Computed values

magnesium osmium oxide (MgOsO3) (space group R-3) | rev-vdW-DF2 | mean density of states in a window of roughly ±0.2 eV centred on EF 0.643 states/eV per atom
zinc metasilicate (ZnSiO3) (space group C2/m) | GGA-PBEsol (remark: doubtful) | reciprocal of the direction-averaged inverse hole effective mass 1.174 m0
SnSiC2 (space group P3m1), +3% uniaxial strain along [1-100] | HSE06@PBE | calculated energy band gap 1.64 eV
calcium disilicide (CaSi2) (space group Pnma), using the BaSi2 cell parameters | GGA-PBEsol | average nearest-neighbor distance ⟨dNN⟩ 2.697 Å | avg. 1NN shell distance (Ca site) 3.461 Å